MACE-MPA-0+D3(BJ) (machine-learned potential) gives the (010) surface of LuSc2N3 [Immm] (4.6 Å film) a surface energy of 1.6 J/m2.
PBE predicts that monoclinic Ti₆CN₅ [C2/m] has a volume of 10 Å³/atom.
PBEsol predicts that a (010)-oriented slab of ordered W₀.₅Mo₀.₅ (thickness ≈ 9 Å, indexed as {110} in the underlying cubic cell) has a work function of 4.8 eV.
PBEsol gives rhombohedral LaPdCu₄ [R3m] a lattice constant a of 4.963 Å and a lattice constant c of 13.13 Å.
PBE gives Ge_P in hexagonal CdZnPF [P6̄m2] (substituted fraction x = 1/8) a density of states within about 0.4 eV of the Fermi level of 0.124 states/eV per atom.
r2SCAN gives a (112̄0) slab of trigonal SrAl₂Si₂ [P3̄m1] (6.3 Å thin film) an electron affinity of 3.8 eV.
SevenNet-l3i5 (machine-learned potential) predicts that orthorhombic Ru₃Rh [Pmmn] has a shear modulus (Hill average) of 74.48 GPa and a Young's modulus (Hill average) of 205.6 GPa.
LDA gives tetragonal PbSnO₂ [P4mm] a calculated band gap of 0.7 eV.